Computed values

Sc4AgIn2Ga (space group R-3m), (10-10) surface, 5.6 Å film / r²SCAN / average distance from each atom to its closest neighbor 2.880 angstrom / z_max − z_min of the slab's atomic positions 4.197 angstrom / minimum atomic pair distance r_min 2.731 angstrom
Ta2Nb7 (space group No. 12) / r²SCAN / volume 18.0 Å³ per atom
Sc3CoIn (space group No. 194), Ni_Co defect, site fraction 1/6 / r²SCAN / electronic density of states near the Fermi level (within about 0.4 eV) 0.773 states/eV per atom
Hg4ZnSe2Te3 (space group No. 8), Va_Hg⁰ defect (site 2 of 4), cell size N_atoms = 30 / r²SCAN / avg. 1NN radial relaxation around the defect (+ outward, − inward) -0.316 angstrom / largest displacement magnitude among host-lattice atoms 0.350 angstrom
Ti2Rh8ZnIn3Ga2 (space group I4/mmm) / PBEsol / electronic density of states near the Fermi level (within about 0.4 eV) 0.455 states/eV per atom / enthalpy of mixing ΔH_mix from the P4/mmm end members TiRh4Zn2Ga and TiRh4In2Ga -4.480 meV atom⁻¹
La3Co2Si2N3 (space group I4/mmm), (100) surface, 3.8 Å film / PET-OMat-S (machine-learned potential) / surface energy 1.19 J/m2
Ag2TeI6, Sb_Te defect in a sheet, site fraction 1/4 / PBEsol / work function φ 5.71 eV
AuAg2In (100) surface (space group No. 119), 4.2 Å slab / r²SCAN+rVV10+SOC / work function φ 4.36 eV
LaGeI (space group No. 164), O_i⁰ defect, cell size N_atoms = 24 / rev-vdW-DF2 / electronic density of states near the Fermi level (within about 0.4 eV) 0.271 states/eV per atom
W3GaAl3Ge2 (space group C2), (001) surface, 20.0 Å film / HSE06 / work function φ 4.45 eV
SnGe2SSe5 (space group No. 8) / PET-MAD-S 1.6+D3(BJ) (machine-learned potential) / volume 23.4 Å³ per atom
CsVCl6 (110) surface (space group No. 216), 10.6 Å slab / HISS (remark: doubtful: it includes the strain energy of another functional's geometry) / surface energy 0.04 J/m2
BaRhGe3 (100) surface (space group No. 107), 9.0 Å slab / r²SCAN+D3(BJ)-ATM / calculated band gap Eg 0.00 eV
ordered ZnSe0.5Te0.5 (space group No. 122) / r²SCAN / a-axis length 5.893 angstrom / c 11.76 angstrom
Ca2PtAs2, (001) slab, with a thickness of about 10 Å, orientation given in the ordered crystal's own axes / PBEsol / work function φ 4.25 eV
Sr4Zn2SbP3 (space group Cm) / r²SCAN / formation energy from the elements -1.06 eV atom⁻¹